When AlBO3 (space group C2/c, monoclinic) is calculated with a fit to the RPA's screening (on r2SCAN's bands), the range-separation parameter of the model dielectric function is 1.58 Å⁻¹.
When the hafnium rhenium nitride Hf3Re3N (space group Fd-3m, cubic) is calculated with r²SCAN, the crystal density is 16.47 g/cc, the decomposition energy (negative if stable) is -1 meV/atom, the cohesion energy is 7.50 eV atom⁻¹ and the D(E_F) is 0.40 per eV per atom.
We ran r²SCAN on the (100) surface plane of (NH4)6Tl3Mg8RuF27 (space group P1, triclinic) and found that its E_surf is 0.7 J/m².
We ran G0W0 with spin-orbit coupling on Si2Te3I2 (space group P-4, tetragonal) and found that its calculated E_gap is 2.5 eV.
We ran r2SCAN+rVV10 on NaSn6Ge24TcTe32 (space group Cm, monoclinic) and found that its calculated E_gap is 0.3 eV.
We ran r²SCAN on CaY2Sb2Te (space group Immm, orthorhombic) and found that its bulk modulus is 53 GPa.
We ran r2SCAN+rVV10 on the (010) surface of Tl2CuVSe4 (space group Fddd) and found that its E_surf is 0.3 J/m².
We ran r²SCAN on LaY2Pt9 (space group R-3m) and found that its G is 63 GPa and its E is 170 GPa.
When the cadmium beryllium oxide Cd8Be3O11 (space group Cc, monoclinic) is calculated with r²SCAN, the clamped-ion permittivity ε_∞ computed with the r2SCAN functional is 4.83.
We ran r²SCAN on the lanthanum palladium germanide La2Pd3Ge5 (space group Ibam, orthorhombic) and found that its ΔH_f is -0.8 eV atom⁻¹.
We ran HSE06 on GaAlSbAs (space group R3m, rhombohedral) and found that its calculated min. direct gap is 0.22 eV and its calculated band-gap energy (incl. SOC) is 0.00 eV.
We ran r2SCAN+rVV10 on the (100) surface plane of cesium cadmium sulfide Cs2Cd6S7 (space group P4_2nm, tetragonal) and found that its E_surf is 0.4 J/m².